Simulation summary

With r²SCAN, we obtain for ordered PbMg₀.₅Zn₃.₅SnO₄ (001) in #1 an adsorption energy of the undissociated H₂O molecule with the r²SCAN meta-GGA of -0.63 eV.
With r²SCAN, we obtain for the (011) surface of IrGe in Pnma an adsorption energy of the undissociated H₂O molecule with the r²SCAN meta-GGA of -0.41 eV.